Computed values

C on N's site next to P on Si's site in beta-Si3N4 (space group P63/m) (charge -1, spin 1/2, on the N site with 3 Si at a mean 1.74 Å, about Cs symmetry, nucleus: N with 1 P at 1.73 Å and 2 Si at 1.73 to 1.75 Å, 1.73 Å from the atom with the most spin) was studied in HSE06 (remark: this charge is never the stable one), where its a$_{iso}$(¹⁴N) equals 10.3 MHz, its dipolar hyperfine coupling T of ¹⁴N (A∥ = A$_{iso}$ + 2T) equals 0.71 MHz, its C$_{Q}$(¹⁴N) equals -2.84 MHz, its EFG asymmetry (V$_{xx}$ − V$_{yy}$)/V$_{zz}$ equals 0.66, its spin-up minus spin-down electron count in the atom's Voronoi cell equals 0.020 electrons and its s contribution to the site's PAW-sphere spin magnetisation equals 0.003 electrons.
A gallium monovacancy (V$_\text{Ga}$) in GaN (charge 0, spin 3/2, about C3v symmetry, nucleus: N with 4 Ga at 1.94 to 1.96 Å, 3.03 Å from the atom with the most spin, mean of 9 alike) was studied in PBEsol on HSE06 geometries, where its a$_{iso}$(¹⁴N) equals 0.88 MHz, its dipolar hyperfine coupling T of ¹⁴N (A∥ = A$_{iso}$ + 2T) equals 0.77 MHz, its C$_{Q}$(¹⁴N) equals 0.15 MHz and its spin-up minus spin-down electron count in the atom's Voronoi cell equals 0.044 electrons.
Al on N's site in wurtzite AlN (space group P63mc) (charge +3, spin 1/2, about C1 symmetry, nucleus: N with 4 Al at 1.83 to 1.93 Å, 2.82 Å from the atom with the most spin) was studied in r²SCAN on HSE06 geometries (remark: this charge is never the stable one; in a test radical the isotropic part was over 25% off the all-electron value), where its a$_{iso}$(¹⁴N) equals 19.6 MHz and its dipolar hyperfine coupling T of ¹⁴N (A∥ = A$_{iso}$ + 2T) equals 2.76 MHz.
A substitutional iron impurity at the silicon site (Fe$_\text{Si}$) in Si$_{2}$N$_{2}$O (space group Cmc2$_{1}$, #36) (charge -2, spin 2, about C1 symmetry, nucleus: N with 2 Si at 1.64 Å and 1 Fe at 1.98 Å, 1.98 Å from the atom with the most spin) was studied in r²SCAN on HSE06 geometries (remark: in a test radical the isotropic part was over 25% off the all-electron value), where its a$_{iso}$(¹⁴N) equals 3.21 MHz and its dipolar hyperfine coupling T of ¹⁴N (A∥ = A$_{iso}$ + 2T) equals 0.62 MHz.